Computed values

Ru at the Σ9 (114)[1-10] symmetric tilt grain boundary in bcc Mo (one solute atom per 0.84 nm²) was studied in RPBE (remark: only its sign in r2SCAN was checked against measurements), where its change in Griffith work of interfacial separation per solute atom (Rice-Wang, negative if embrittling), solute at the energetically preferred site on either fracture surface equals 0.09 eV.

Within RPBE, S at the fcc Cu Σ7(111) twist grain boundary (1.16 nm² per solute atom) (remark: only its sign in r2SCAN was checked against measurements) is found to have a ΔW_sep per solute atom (Rice-Wang), as-cleaved solute site, negative for embrittlement of -0.84 eV.